orthorhombic PZT 50/50 (Pmm2), biaxial ε$_∥$ = -1.2%, (010) plane | PBE | maximum distance from Ti to its first-shell neighbors 2.032 angstrom | ε$_⊥$ (normal to the (010) plane) 0.849 %
TiMo2 (Fmmm), +1.5% biaxial strain in the (010) plane | PBEsol | maximum distance from Ti to its first-shell neighbors 2.740 angstrom | ε$_⊥$ (normal to the (010) plane) -1.511 %
ZrTiNb2N4 (C2/m), +2% uniaxial strain along [100] | PBE | maximum distance from Ti to its first-shell neighbors 2.228 angstrom | mean transverse strain ε$_{trans}$ -0.603 %
monoclinic Ti$_3$Zr$_4$N$_7$ (C2/m), biaxial ε$_∥$ = +2%, (001) plane | PBEsol | maximum distance from Ti to its first-shell neighbors 2.263 angstrom | ε$_⊥$ (normal to the (001) plane) -1.390 %